{"formula": "alpha-Al2O3", "sg": "R-3c", "case": "Ge on Al's site next to Ge on Al's site, charge +1, spin 1/2, about C3 symmetry, nucleus: O with 2 Al at 1.85 to 1.88 Å and 1 Ge at 1.93 Å, 2.25 Å from the atom with the most spin, mean of 3 alike", "xc": "HSE06 hybrid DFT", "remark": "this charge is never the stable one; the sign means little, as η is near 1", "quadrupole coupling eQVzz/h of ¹⁷O [MHz]": 3.27, "field-gradient asymmetry η": 0.91}
{"formula": "HfO2", "sg": "Pca21", "case": "Ti on Hf's site next to interstitial O, charge +1, spin 1/2, about C1 symmetry, nucleus: O with 1 Ti at 2.04 Å and 2 Hf at 2.04 to 2.17 Å, 2.43 Å from the atom with the most spin", "xc": "PBEsol on HSE06 geometries", "remark": "this charge is never the stable one; the electron may be partly the host's own; the sign means little, as η is near 1", "quadrupole coupling eQVzz/h of ¹⁷O [MHz]": -1.34}
{"formula": "HfSiO4", "sg": "I41/amd", "case": "Co on Hf's site, charge +1, spin 3, about C1 symmetry, nucleus: O with 1 Si at 1.63 Å, 1 Co at 1.97 Å and 1 Hf at 2.25 Å, 1.97 Å from the atom with the most spin", "xc": "r2SCAN on HSE06 geometries", "remark": "a lower, rearranged state exists; the ground state is unsure; the sign means little, as η is near 1", "quadrupole coupling eQVzz/h of ¹⁷O [MHz]": -2.72}
{"formula": "m-O2Zr", "case": "Ir_Zr center, charge +1, spin 1, about C1 symmetry, nucleus: O with 1 Ir at 1.98 Å and 3 Zr at 2.22 to 2.39 Å, 1.98 Å from the atom with the most spin", "xc": "r2SCAN on HSE06 geometries", "remark": "the ground state is unsure", "quadrupole coupling eQVzz/h of ¹⁷O [MHz]": -3.90, "net spin on the atom (in its Voronoi cell) [electrons]": 0.152}
{"formula": "wurtzite OZn", "sg": "P63mc, no. 186", "case": "Ag_Zn-Li_Zn associate, charge -1, spin 1/2, about Cs symmetry, nucleus: O with 3 Zn at 1.94 to 1.95 Å and 1 Ag at 2.31 Å, 2.31 Å from the atom with the most spin, mean of 2 alike", "xc": "r2SCAN on HSE06 geometries", "remark": "the sign means little, as η is near 1", "quadrupole coupling eQVzz/h of ¹⁷O [MHz]": 1.06}
{"formula": "beta-Ga2O3", "case": "Fe_Ga-Li_i associate, charge +1, spin 5/2, on the Ga site with 6 O at a mean 2.00 Å, about C1 symmetry, nucleus: O with 2 Ga at 1.84 Å and 1 Fe at 1.95 Å, 1.95 Å from the atom with the most spin", "xc": "r2SCAN on HSE06 geometries", "quadrupole coupling eQVzz/h of ¹⁷O [MHz]": 5.62, "net spin on the atom (in its Voronoi cell) [electrons]": 0.132}
{"formula": "HfZrO4", "sg": "Pc", "case": "Si on Hf's site next to W on Hf's site, polar orthorhombic phase, Hf and Zr in alternate (001) planes, charge +1, spin 1/2, about C1 symmetry, nucleus: O with 1 W at 1.87 Å and 2 Zr at 2.09 to 2.16 Å, 1.87 Å from the atom with the most spin", "xc": "r2SCAN on HSE06 geometries", "quadrupole coupling eQVzz/h of ¹⁷O [MHz]": 2.71, "net spin on the atom (in its Voronoi cell) [electrons]": 0.013}